DFT results

Calculations on an N atom (in a molecule with no bond to the surface; bonded to H and 2 C; donating an H bond to O) of intact adsorbed imidazole on amorphous SiO2 with 4.1 Si-CH3 groups/nm² (coverage 0.69 per nm²) with r2SCAN on r2SCAN+rVV10 geometries (remark: one small patch, and a learned potential made the glass) yield a Bader effective charge of nitrogen in the ground state of -1.37 e, a Q_Bader of N (final state, incl. core-hole charge) of -1.26 e and a gain in QTAIM electron population of the adsorbate due to the core hole (exaggerates the charge transfer) of 0.09.
With PBEsol on r2SCAN geometries, we obtain for Hf on Al's site at the antiphase boundary on (110) in RuAl (Pm-3m) (with a shift of 1/2[1-11], after sliding sideways from the ideal structure) (remark: not checked against measurements) a segregation energy at the site closest to the fault plane (negative = bound) of -0.039 eV.
With HSE06 ΔSCF on r2SCAN geometries, we obtain for a vacancy–Mg defect pair (V(Zn)–Mg(Zn)) in InGaZnO4 (indium gallium zinc oxide) (P2/m) (Ga and Zn ordered in rows, charge -2, atom: O with 2 Ga at 1.83 Å and 1 Mg at 2.08 Å, 2.1 Å from the defect) (remark: such values missed their lab check) an oxygen 1s core-electron binding energy minus its value at the same site in the defect-free lattice of -1.37 eV and an O 1s core-level binding energy shift relative to the average over O sites in the perfect crystal of -1.09 eV.
With harmonic transition-state theory on rev-vdW-DF2, we obtain for CH2OH* → CHOH* + H* on Pt(111) (remark: this method missed its lab check on barriers) a log10 of the forward rate constant in s⁻¹ at 200 °C of 8.2, a log10 of the forward rate constant in s⁻¹ at 300 °C of 9.0, a log10 of the forward rate constant in s⁻¹ at 400 °C of 9.5 and a 300 °C reverse rate constant per site at unit coverages, log10(k/s⁻¹) of 6.1.
With rev-vdW-DF2, we obtain for OH substituting for S in freestanding single-layer GaS (remark: a lower bound, as the guest's own compounds aren't counted; not checked against measurements) a neutral-defect formation energy (gallium-rich, O from gaseous O2, H from gaseous H2) of -1.64 eV and a neutral-defect formation energy (sulfur-rich, O from gaseous O2, H from gaseous H2) of -0.36 eV.
With PBEsol ΔSCF on HSE06 geometries, we obtain for an N atom (bonded to 3 Si at 1.68 to 1.76 Å; 3.8 Å from the defect's centre; 3.7 Å into the amorphous Si3N4 from the interface) at a Si dangling bond (backed by two N and one O) (charge -1; 0.2 Å into the amorphous Si3N4 from the interface) in a stack of SiO2 film on Si3N4 (remark: atoms' shifts narrowly missed their lab check; one small model of the interface) a N 1s binding energy shift relative to the average inside the defect-free amorphous Si3N4 of -0.47 eV, a N 1s ΔBE (initial-state part, ref. mean BE inside a-Si3N4 without the defect) of -0.60 eV and a screening contribution to the N 1s binding-energy shift with respect to the average inside the a-Si3N4 without the defect of 0.13 eV.
Calculations on interstitial hydrogen in amorphous indium gallium zinc oxide (In:Ga:Zn = 2:1:1) (charge -1, with H bonded to In at 1.84 Å, In at 2.42 Å, and 2.73 Å from the nearest O) with r²SCAN (remark: a learned potential made the glass; this method's wavenumbers just missed their lab check) yield a highest harmonic vibrational frequency of H of 1298 cm^-1 and a Bader charge of H of -0.43 e.
With ωB97M-V//ωB97X-D3(BJ), we obtain for gaseous GeF3(NHMe2) (name: (dimethylamine)trifluorogermanium) (remark: not checked against measurements) an adiabatic IP of 6.50 eV.